Simulation summary

formula & case & theory & remark & nearest-neighbor Pt–Ge distance [Å] & spring constant for stretching between platinum and the closest germanium atom [eV/Å²] & d(Pt–Ge) for the 2nd–4th nearest Ge atoms [Å] & radial force constant kr between Pt and each of the 2nd to 4th closest neighbouring Ge atoms [eV/Å²] \\
\hline
diamond-cubic Ge & Pt at a substitutional site, uncharged & DFT-r2SCAN & rough, as its electronic state depends on the k-points & 2.38 & 9.6 & 2.40 & 8.1 \\